{"formula": "the gas-phase reaction TeH(NiPr2) → TeH(NHiPr) + propene", "xc": "transition-state theory on r²SCAN-D4//PBE0-D3(BJ)", "remark": "not checked against measurements", "log10 of the high-pressure rate constant in s⁻¹ (200 °C)": -12.6, "log10 of the high-pressure rate constant in s⁻¹ (300 °C)": -8.0, "log10 of the high-pressure rate constant in s⁻¹ (400 °C)": -4.7}
{"formula": "Sn adatom on free-standing DV-graphene with 4 rim C atoms exchanged for O", "case": "at the transition state for crossing the sheet", "xc": "r²SCAN+rVV10", "distance from the sheet's mid-plane [Å]": 0.02, "Bader charge of Sn [e]": 1.30, "Hirshfeld moment of Sn [μB]": 0.00, "net spin moment [μB]": 0, "shortest Sn-O distance [Å]": 2.12, "shortest Sn-C distance [Å]": 2.14}